First-principles data

a-InZnO (In:Zn = 1:2), Zn atom (bonded to 4 O; 3.19 Å from the defect) at an O vacancy (charge 0; the missing O was bonded to 2 In and 2 Zn; nearest metals Zn at 1.5 Å, Zn at 1.6 Å, In at 2.3 Å, In at 2.6 Å and Zn at 2.9 Å)
functional: LAK on r²SCAN geometries
remark: such values missed their lab check; a learned potential made the glass
QCC C_Q for Zn-67: 28.1 MHz

a-GaZnO (Ga:Zn = 1:1), Zn atom (bonded to 4 O at 1.95 to 2.03 Å), pristine, quenched model 7
functional: r²SCAN with semicore states
remark: such values missed their lab check; a learned potential made the glass
QCC C_Q for Zn-67: 10.0 MHz